Computed values

At the DFT (PBEsol) level, Li2ZnGeTe2Se2 (P1, #1) (remark: doubtful) shows a conduction-band effective mass of 0.62 m0.